Calculated properties

Compound  Symmetry  Theory  Incompressibility [GPa]
SrLuCuSe3  Cmcm  r2SCAN+rVV10  57
δ-Al$_{3}$Ni$_{2}$  -  DFT-r2SCAN  146
ZnBaO$_{2}$  P3$_{1}$21, No. 152  DFT-PBE  83
Li$_{4}$NCl  R-3m, No. 166  r2SCAN+rVV10  44
Zn$_{2}$IrLi  Fm-3m, No. 225  DFT-r2SCAN  133
NiWZr$_{2}$Si$_{2}$  P-62m, No. 189  DFT-r2SCAN  175
Ru$_{4}$Cu$_{3}$CeO$_{12}$  Im-3, No. 204  r2SCAN+U  233
Bi$_{2}$GaNaRb$_{2}$  Ibam, No. 72  r2SCAN+rVV10  18